Simulation summary

Within hybrid DFT (HSE06), the F-vacancy pair (F_i–V_Si) in zinc blende SiGe (alloy with ordered site occupancy, spin-only moment 2 μ_B at charge state -1, 1 μ_B at charge state -2) (remark: the same atoms are lower as another defect; the spin is unsure) is found to have a mass-weighted displacement ΔQ between charge states -1 and -2 of 2.72 amu^½ Å and a peak atomic displacement for the -1/-2 charge-state pair of 0.30 Å.
Sr3Rh8B6 (Fmmm) (r2SCAN structure, axes a < b < c) was studied in HSE06 + Boltzmann transport with a constant mean free path (remark: not checked against measurements), where its transverse ordinary magnetoresistance Δρ/ρ0 (three-axis mean, B × mean free path = 100 T·nm) equals 1.9 %, its transverse ordinary magnetoresistance Δρ/ρ0 (three-axis mean, B × mean free path = 1000 T·nm) equals 59 %, its three-axis-averaged longitudinal orbital magnetoresistance at Bλ = 100 T·nm equals 0.36 % and its three-axis-averaged longitudinal orbital magnetoresistance at Bλ = 1000 T·nm equals 5.7 %.
A Ga atom (neighbours O at 1.80, 1.81 and 1.91 Å; nearest metal Ga at 2.97 Å; 1.84 Å from the defect) with the most spin in its sphere at an O vacancy (charge +1; the missing O was bonded to 1 In and 2 Ga; nearest metals In at 1.7 Å, Ga at 1.8 Å, Ga at 2.3 Å, Ga at 3.2 Å and Ga at 3.6 Å) in low-density non-crystalline InGaZnO4 (mass density 4.75 g/cm³) was studied in LAK on r2SCAN geometries (remark: a learned potential made the glass; this form is never the stable one in HSE06), where its s-orbital spin population in the atom's PAW sphere equals 0.063 electrons, its spin-up minus spin-down p occupancy of the atom's PAW sphere equals 0.078 electrons and its l = 2 spin population in the atom's PAW augmentation sphere equals 0.009 electrons.
Within optB88-vdW//rev-vdW-DF2, the reaction Ta(NH3)I3* → Ta(NH2)(HI)I2* on N-terminated ε-TaN(10-11) (remark: this method puts whole depositions too far uphill) is found to have a surface reaction energy ΔE, each adsorbate in its own cell of 1.40 eV.
the gas-phase oxidative addition Ru(C2H5)Cp(CO) + CH3OH → RuH(C2H5)(CH3O)Cp(CO) was studied in ωB97X-D3(BJ), where its molar activation entropy from infinitely separated reactants along the singlet reaction path at 1 bar and 298 K equals -172.1 J/(mol K) and its ΔZPE‡ (singlet, relative to separated reactants) equals -2.0 kJ mol⁻¹.
Within PBE0-D3(BJ)//ωB97X-D3(BJ), the gas-phase reaction e + ClF → Cl⁺ + F + 2e (remark: not checked against measurements) is found to have a minimum energy thermochemically required for the reaction at 0 K of 15.52 eV.
The reaction Si-O + HBr → Si-Br + H-O of one molecule with one Si-O bond in phosphosilicate glass with one P to eight Si (modelled as Si32P4O74) (at one 1.63 Å bond picked for a low product, with the attacked Si bonded to 4 O, and the leaving O to 2 Si at an angle of 137° to the bond, before the molecule comes) was studied in r2SCAN+rVV10 (remark: the glass is a bond-switching model), where its net atomic charge on the attacked Si (Bader) equals 3.26 e and its net atomic charge of the leaving O from Bader analysis equals -1.63 e.
Within LAK on r2SCAN geometries, a Ga atom (neighbours O at 1.81, 1.87 and 1.89 Å; H at 1.61 Å; nearest metal Ga at 3.16 Å; 1.61 Å from the defect) at an O vacancy holding one H (charge 0; as H on metal; the missing O was bonded to 3 Ga; nearest metals Ga at 1.8 Å, Ga at 1.9 Å, Ga at 2.1 Å, Ga at 3.1 Å and Ga at 3.3 Å) in amorphous Ga2O3 (remark: not checked against measurements; a learned potential made the glass; the isotropic part lacks core polarization; this form is never the stable one in HSE06) is found to have an isotropic hyperfine parameter for ⁶⁹Ga of 808 MHz, a principal hyperfine parameter Aii(⁶⁹Ga), smallest by absolute value of 774 MHz, a gallium-69 principal hyperfine parameter A of intermediate magnitude of 775 MHz and a largest-magnitude principal value of the ⁶⁹Ga hyperfine tensor of 875 MHz.
Within hybrid DFT (HSE06), a Si-centred dangling bond with mixed Si₂Ge back-bonding in HfO2/SiO2/Si0.75Ge0.25(001) strained to Si (0.5 Å into the Si0.75Ge0.25 from interface 1, the upper (001) face of Si0.75Ge0.25 against SiO2, Fermi level at the VBM of Si0.75Ge0.25, against H2 molecules) (remark: one site in one model; not checked against measurements) is found to have a formation energy starting from the H-saturated site, charge state q = +1 of 1.28 eV, a formation energy starting from the H-saturated site, charge state q = 0 of 1.20 eV and a formation energy starting from the H-saturated site, charge state q = -1 of 1.77 eV.
Within r2SCAN-D4//ωB97X-D3(BJ), the gas-phase dissociative electron attachment e⁻ + MoCl5(NHMe2) → MoCl4(NHMe2) + Cl⁻ (remark: not checked against measurements) is found to have a minimum energy thermochemically required for the reaction at 0 K of -1.52 eV.
Within DFT (r2SCAN), Li on In's site in bixbyite In2O3 (Ia-3) (on the 24d site with 6 O neighbours at a mean 2.19 Å) (remark: this charge state isn't settled) is found to have a nearest-neighbour Li–O distance, charge state +2 of 1.91 Å, a displacement of Li from the lattice site in charge state +2 of 0.55 Å, a nearest-neighbour Li–O distance, charge state +1 of 2.02 Å and a displacement of Li from the lattice site in charge state +1 of 0.37 Å.
Tin on a silicon site at a coherent twin boundary (CTB) on (111) in Si (elemental silicon) (Fd-3m) (charge state 0, relative to its bulk site) was studied in r2SCAN (VASP) (remark: not checked against measurements), where its segregation energy in a hexagonally stacked layer 1.2 Å from the fault centre equals -0.055 eV, its site energy ΔE in a cubic (ABC) stacking environment, 2.0 Å from the central plane of the planar defect equals -0.016 eV, its site energy ΔE in a cubic (ABC) stacking environment, 4.3 Å from the central plane of the planar defect equals 0.003 eV, its site energy ΔE in a cubic (ABC) stacking environment, 5.1 Å from the central plane of the planar defect equals 0.002 eV and its site energy ΔE in a cubic (ABC) stacking environment, 7.5 Å from the central plane of the planar defect equals 0.000 eV.
The solute Au on the (0001) surface of Ru (P63/mmc) (unreconstructed, with the A step (close-packed, with a square microfacet), on the vicinal (01-19) surface with terraces 10.5 Å wide on average, between A and B steps in turn, one Au per 8.1 Å of step, with Au attached to the step as an adatom) was studied in DFT (PBEsol), where its vertical distance above the unrelaxed step edge equals 0.06 Å, its in-plane offset Δx from the unrelaxed step edge in the step-down direction equals 2.26 Å and its d_min(Au-Ru) equals 2.68 Å.
Within r2SCAN-D4/SMD//B3LYP-D4, the Si–O bond-breaking reaction in aqueous HF2⁻ etching of strained SiO2, modeled at SiF2-O in the ring cluster SiF2O(SiH2O) (1 M etchant, 3 more waters treated explicitly, associative channel, distinct from the lowest-lying path found) (remark: this method missed its lab check; rough, as a constrained structure stands in for a saddle) is found to have an activation free energy at 25 °C (largest rise from the reactants or any earlier minimum) of 28.9 kJ mol⁻¹.
Within PBEsol + Boltzmann transport with a constant mean free path, HfRuSi (Ima2) (r2SCAN-relaxed structure, c < a < b) (remark: not checked against measurements) is found to have a transverse ordinary magnetoresistance Δρ/ρ0 (three-axis mean, B × mean free path = 100 T·nm) of 1.9 %, a transverse ordinary magnetoresistance Δρ/ρ0 (three-axis mean, B × mean free path = 1000 T·nm) of 43 %, a three-axis-averaged longitudinal orbital magnetoresistance at Bλ = 100 T·nm of 0.55 % and a three-axis-averaged longitudinal orbital magnetoresistance at Bλ = 1000 T·nm of 10 %.
The H-Hf pair (H_i–Hf_Si) in α-quartz silicon(IV) oxide (P3_221) (N↑ − N↓ equivalent to 0 μB at q = +1 and 1 μB at q = 0) was studied in DD-r2SCAN (remark: one charge is never the lowest (negative U)), where its mass-weighted displacement ΔQ between charge states +1 and 0 equals 4.73 amu^½ Å and its peak atomic displacement for the +1/0 charge-state pair equals 0.38 Å.
Within optB88-vdW//rev-vdW-DF2, H overlayer of adatoms on Si-terminated Mo3Si(110) (in-plane cell area 1.35 nm²) (remark: not checked against measurements) is found to have an E_form per adsorbate (mean, 0.7 nm⁻², H2(g) reference) of -0.10 eV, an E_form per adsorbate (mean, 14.8 nm⁻², H2(g) reference) of -0.11 eV and an E_form per adsorbate (mean, 17.7 nm⁻², H2(g) reference) of -0.12 eV.
the breaking of the silicon–silicon bond in SiH2(SiH3)-SiH3 (a molecular model of silicon) by the F⁻ anion with the NH4⁺ cation in water (microsolvated by 3 additional H2O, c(preassociated etchant) = 1 mol/L, associative path) was studied in ωB97M-V/SMD//B3LYP-D4 (remark: this method missed its lab check; no saddle was found, so a constrained structure stands in for it), where its ΔEel(TS2, Si–Si cleavage) vs. separated reactants equals 49.0 kJ mol⁻¹.
Within ωB97X-D3(BJ), gaseous Co(CO)2(NO) (name: dicarbonyl(nitrosyl)cobalt) is found to have a distance between the central Co atom and a coordinating C atom of 1.844 Å, a Co–N separation of 1.707 Å, a C–Co–C valence angle of 108 ° and an angle between the Co–C and Co–N bonds of 121 °.
Within DFT (r2SCAN), the F-43m InP host with oxygen incorporated at 3.12% of the phosphorus lattice positions (6.1×10²⁰ cm⁻³) (periodically repeated neutral impurity, at the pure host's r2SCAN+rVV10 lattice constants, SOC not included) (remark: not checked against measurements; its carriers are neither clearly free nor bound) is found to have a valence-band shift ΔEv relative to the undoped crystal, aligned at the host cores of -0.061 eV, an unfolded weight at the valence band edge Ev of 94 % and an O character of the VBM of 1.0 %.
Within DFT-LDA, rutile TiO2 with 2 La for Ti and 1 O vacancy in 8 formula units (lowest arrangement found, (101) film clamped to the lattice of SnO2, space group P1) (remark: not checked against measurements; the rutile cell is probably only metastable; the rutile cell is partly reconstructed; for one orientation of the dopants) is found to have a strain energy with respect to the stress-free structure of 42.4 meV per formula unit, an average in-plane normal stress (positive in tension) of -4.9 GPa, an in-plane lattice-mismatch strain via basal parameter a (negative if compressive) of -4.77 % and an in-plane strain imposed via lattice parameter c (positive = tensile) of 5.28 %.
H2* + O* → OH* + H* over Mo(110) at an O precoverage of 8.0 per nm² (in-plane cell area 1.12 nm²) was studied in rev-vdW-DF2 (remark: the layer rearranges into a higher form than its reference, and a lower one may exist), where its length of the breaking H-H bond at the TS equals 1.12 Å, its H–O distance in the transition state, forming bond equals 1.22 Å, its imaginary frequency of the transition state (magnitude, rigid slab) equals 1393 1/cm, its net adsorbate charge at the transition state from Bader analysis equals -0.99 e and its change in forward activation energy on including zero-point energy equals 0.02 eV.
an O vacancy in a stack of amorphous SiO2 between W(110) electrodes with 1.8 more O per nm² (5.7 Å from the electrode's outer plane at interface 1, in the amorphous SiO2, at a site bonded to 2 Si, 8.8×10¹³ per cm²) was studied in LAK (remark: one site in one model), where its stable charge state for EF at the electrode Fermi level equals 0.00 e and its ΔN_Bader of the electrode due to the defect (positive for electrons gained) equals 0.02.
Within PBEsol + non-self-consistent spin-orbit coupling on rescaled r2SCAN geometries, IrSi (iridium monosilicide) (Pnma) (remark: not checked against measurements) is found to have an area-normalised bulk conductance in the ballistic limit ([010] direction, 300 K) of 0.680 ×10¹⁵ S/m².
Within DFT (PBEsol), the Σ13 (431)[-111] symmetric tilt grain boundary in fluorite NiSi2 (remark: not checked against measurements) is found to have a work of separation (W_sep) of 1.94 J/m2.
Within rev-vdW-DF2, Ti(CH3)2Cp2 adsorbed on Si-terminated C54-TiSi2(111) precovered with 17.6 Ti per nm² (1.82 nm² cell) (remark: this method missed its lab check on clean surfaces; the program warned about an electronic state; it may split as it lands) is found to have an adsorption energy E_ads (negative = bound) of -2.85 eV.
Within DFT (r2SCAN), the F-C pair (F_O–C_Al) in α-aluminum(III) oxide (lowest formation energy configuration for each q) (remark: not checked against measurements) is found to have an ε(+2/+1) − Ev of 3.47 eV, a linear pressure coefficient of ε(+2/+1) − E_VBM of -20 meV/GPa and a pressure coefficient of the depth of the (+2/+1) charge transition level below the conduction band edge of 69 meV/GPa.
Within r2SCAN on r2SCAN+rVV10 geometries, intact adsorbed TiCl4 on O-terminated TiN(111) (1 ML of O on the sites of the next N layer, with H on one third of the O atoms) (θ = 1.08 nm⁻²) (remark: an idealized termination) is found to have a WF after adsorption of 5.63 eV.
Within r2SCAN with HSE06 band edges + a polaron self-interaction correction, a Mg interstitial defect in HfZrO4 (hafnium zirconate) (Cmmm) (remark: a lower state may be missing; the host's gap may be too narrow) is found to have an ε(+2/+1) − Ev of 4.65 eV and an Ec − ε(+2/+1) of 0.65 eV.
Within r2SCAN+rVV10, (Zn, Sn)-codoped w-GaN with Zn on 16.7% and Sn on 16.7% of cation sites (fully relaxed Ga32Zn8Sn8N48 supercell, one special quasi-random structure) is found to have a volume per cation of 23.99 Å^3, a c-to-a ratio of 1.625 and an average internal cell parameter u, in units of c of 0.3772.
a free pair of neutral sulfur and vanadium atoms (lowest electronic state obtained, classical binary collision, repulsive part of the potential only, energy in the centre-of-mass frame) was studied in scalar-relativistic ωB97M-V (remark: not checked against measurements), where its cross section for momentum transfer at an energy of 100 eV equals 3.11 Å², its cross section for momentum transfer at an energy of 300 eV equals 1.87 Å², its cross section for momentum transfer at an energy of 1000 eV equals 0.892 Å² and its cross section for momentum transfer at an energy of 3000 eV equals 0.398 Å².
a t-HfO2 (001) slab in vacuum (P42/nmc, 6 cation layers) (Miller indices referred to a 3.6 × 3.6 × 5.2 Å cell, 4 H2O adsorbed per 25 Å² surface cell on each side) was studied in r2SCAN+rVV10 (remark: this method missed its lab check; the film left that phase as it relaxed, and what it became depends on the search), where its ΔE_ads per H2O vs. the bare slab (exothermic if negative) equals -1.261 eV.